First-principles data

formula	space group	system	theory	calculated band gap [eV]
Ga2NiLa	Cmmm, No. 65	+2.4% uniaxial strain along [010]	PBE	0.0